Calculated properties

gas-phase DEA reaction e⁻ + FeBr → Fe⁻ + Br | CCSD(T)//ωB97X-D3(BJ) (remark: not checked against measurements; includes a large, rough spin-orbit shift; a ground state's spin is unsure) | thermochemical threshold Eth(0 K) 2.90 eV
electron-impact ion-pair formation from gas-phase InH₂I giving InH₂⁺ and I⁻ | B2GP-PLYP-D3(BJ)//ωB97X-D3(BJ) (remark: not checked against measurements) | thermochemical threshold Eth(0 K) 6.84 eV
MoO₂(NH₂)⁻ formation through loss of neutral NH₂ in DEA to gaseous MoO₂(NH₂)₂ | B2GP-PLYP-D3(BJ)//ωB97X-D3(BJ) (remark: not checked against measurements) | thermochemical threshold Eth(0 K) 2.33 eV
the gas-phase dissociative electron attachment e⁻ + InCl2(SMe) → InCl2 + SMe⁻ | PBE0-D3(BJ)//ωB97X-D3(BJ) (remark: not checked against measurements) | thermochemical threshold Eth(0 K) 1.02 eV
the gas-phase dissociative ionization e⁻ + AlH2Br → AlHBr + H⁺ + 2 e⁻ | PBE0-D3(BJ)//ωB97X-D3(BJ) (remark: not checked against measurements) | thermochemical threshold Eth(0 K) 16.95 eV
electron-impact cracking of IrBr(CO)₃ gas to Ir(CO)₃⁺ + Br + 2e⁻ | PBE0-D3(BJ)//ωB97X-D3(BJ) (remark: not checked against measurements) | thermochemical threshold Eth(0 K) 11.24 eV
the gas-phase dissociative ionization e⁻ + CH2FCl → CH2F + Cl⁺ + 2 e⁻ | B2GP-PLYP-D3(BJ)//ωB97X-D3(BJ) (remark: this method's mean absolute error is over its lab check's limit) | thermochemical threshold Eth(0 K) 16.37 eV
the gas-phase dissociative ionization e⁻ + SiMe2(OEt) → SiMe2⁺ + OEt + 2 e⁻ | r2SCAN-D4//ωB97X-D3(BJ) (remark: not checked against measurements; a structure keeps a stray imaginary mode) | thermochemical threshold Eth(0 K) 11.31 eV